First-principles data

| formula | space group | case | method | remark | result | experiment |
|---|---|---|---|---|---|---|
| ordered HfSi₁.₅Ge₀.₅C₂ | R3m, rhombohedral | at 6 GPa | SCAN | - | DOS within ~0.2 eV of E_F 0.281 states/eV per atom | - |
| TaIr intermetallic | P4/mmm, tetragonal | - | r2SCAN | - | DOS within ~0.2 eV of E_F 0.701 states/eV per atom; Fermi-surface average of v_F 6.609 10⁵ m/s | - |
| ZnLaNi2As2 | P-3m1 | on the lattice of MgLaNi2As2 | r2SCAN+rVV10 | - | DOS within ~0.2 eV of E_F 0.627 states/eV per atom | - |
| ZrVS4 | Cm | - | LDA | - | DOS within ~0.2 eV of E_F 0.604 states/eV per atom; spin polarization near E_F 19.84 %; maximum local spin moment 0.771 μ_B | - |
| Cu₃GeS₄ | I4̄2m, tetragonal | - | SOGGA | - | DOS within ~0.2 eV of E_F 0.524 states/eV per atom | - |
| Ta₅V intermetallic | Cmmm, orthorhombic | (010) in-plane biaxial strain of +1.5% | r2SCAN | - | DOS within ~0.2 eV of E_F 1.396 states/eV per atom; elastic strain energy 5.836 meV/atom; mean in-plane normal stress in the tension-positive convention 3.364 GPa | - |
| ZnAgIn intermetallic | P4/nmm, tetragonal | lattice parameters set to AuAgIn values | optB88-vdW | - | DOS within ~0.2 eV of E_F 0.261 states/eV per atom | - |
| MnRh₂Ga intermetallic | Fm3̄m, cubic | - | HSE12 | - | DOS within ~0.2 eV of E_F 0.195 states/eV per atom; spin polarization near E_F -22.80 %; maximum local spin moment 4.299 μ_B | - |
| ZrPd2Au | I4/mmm | - | PBEsol | - | DOS within ~0.2 eV of E_F 0.327 states/eV per atom; Fermi-surface average of v_F 5.886 10⁵ m/s; arithmetic mean of the Voigt and Reuss shear moduli 76.70 GPa; VRH Young's modulus 202.7 GPa; elastic stiffness constant C11 255.1 GPa; elastic stiffness constant C12 163.3 GPa | - |
| NiAuPb2 | P-3m1 | -3.6% biaxial strain in the (10-10) plane, other dimensions held | HSE06 | - | DOS within ~0.2 eV of E_F 0.397 states/eV per atom; Fermi-surface average of v_F 9.739 10⁵ m/s; elastic strain energy 33.15 meV/atom; mean in-plane normal stress in the tension-positive convention -7.791 GPa | - |
| YCoAl₂ intermetallic | Cmcm, orthorhombic | +1.5% strain along [100], no Poisson relaxation | HSE06 | - | DOS within ~0.2 eV of E_F 0.513 states/eV per atom; elastic strain energy 2.203 meV/atom; applied uniaxial stress (σ > 0 for tension) 2.590 GPa | - |
| Ru₂Si (ruthenium silicide) | Fm3̄m, cubic | - | r2SCAN | - | DOS within ~0.2 eV of E_F 1.043 states/eV per atom; Fermi-surface average of v_F 5.129 10⁵ m/s | - |
| Mg₄LaZn₃ intermetallic | P4/mmm, tetragonal | - | r2SCAN+SOC | - | DOS within ~0.2 eV of E_F 0.646 states/eV per atom | - |
| VCu intermetallic | Pmma, orthorhombic | lattice parameters set to VPt values | PBEsol | - | DOS within ~0.2 eV of E_F 1.079 states/eV per atom; Fermi-surface average of v_F 2.675 10⁵ m/s; unscreened plasma energy averaged over polarisation directions 4.308 eV; directionally averaged resistivity–mean free path product 8.437 10⁻¹⁶ Ω m² | - |
| B2 CoFe | - | -3% biaxial (111) strain at constant perpendicular cell length | HSE06 | - | DOS within ~0.2 eV of E_F 0.139 states/eV per atom; spin polarization near E_F 56.59 %; maximum local spin moment 3.295 μ_B; elastic strain energy 32.10 meV/atom; mean in-plane normal stress in the tension-positive convention -15.79 GPa | unstrained CoFe (Pm-3m): ordered moment 2.9 μB (for Fe, ordered alloy, neutron diffraction and magnetometer) |
| VNi intermetallic | Pm3̄m, cubic | - | AM05 | - | DOS within ~0.2 eV of E_F 1.835 states/eV per atom; Fermi-surface average of v_F 2.532 10⁵ m/s; spin polarization near E_F 8.21 %; maximum local spin moment 0.577 μ_B | - |
| LiSrZnF6 | P312 | +0.75% biaxial strain in the (0001) plane | HSE06 | - | DOS within ~0.2 eV of E_F 0.928 states/eV per atom; elastic strain energy 0.406 meV/atom; mean in-plane normal stress in the tension-positive convention 0.598 GPa | - |
| MoFeCoPb intermetallic | F4̄3m, cubic | lattice parameters set to CrFeCoPb values | PBEsol+SOC | - | DOS within ~0.2 eV of E_F 0.899 states/eV per atom; maximum local spin moment 1.365 μ_B; magnitude of the largest atomic orbital magnetic moment 0.061 μ_B | - |
| ordered In₀.₂₅Ga₀.₇₅As₀.₂₅Sb₀.₇₅ | R3m, rhombohedral | - | PBEsol | - | DOS within ~0.2 eV of E_F 0.062 states/eV per atom; arithmetic mean of the Voigt and Reuss shear moduli 27.07 GPa; VRH Young's modulus 69.06 GPa; elastic stiffness constant C11 88.91 GPa; elastic stiffness constant C12 33.99 GPa; elastic stiffness constant C13 27.90 GPa | - |
| YScCu₂Ga₂ intermetallic | P3̄m1, trigonal | - | HSEsol | - | DOS within ~0.2 eV of E_F 0.313 states/eV per atom; arithmetic mean of the Voigt and Reuss shear moduli 67.72 GPa; VRH Young's modulus 164.8 GPa; elastic stiffness constant C11 224.2 GPa; elastic stiffness constant C12 62.56 GPa; elastic stiffness constant C13 37.32 GPa | - |
| Cu3AsS4 | P-43m | +2% biaxial strain in the (111) plane | PBEsol | - | DOS within ~0.2 eV of E_F 0.365 states/eV per atom; elastic strain energy 6.028 meV/atom; mean in-plane normal stress in the tension-positive convention 2.631 GPa | - |
| PbWF₆ (lead tungsten fluoride) | Fm3̄m, cubic | - | r2SCAN | doubtful: the average over energy may be far from the value at the Fermi level itself, and can even change the other way | DOS within ~0.2 eV of E_F 1.981 states/eV per atom | - |
| YAl₂S₃ (yttrium aluminum sulfide) | P3̄m1, trigonal | - | PBEsol+SOC | - | DOS within ~0.2 eV of E_F 0.363 states/eV per atom | - |
| Ti₂PtPdGa₂ intermetallic | P6̄m2, hexagonal | at 12 GPa | HSEsol | - | DOS within ~0.2 eV of E_F 0.379 states/eV per atom | - |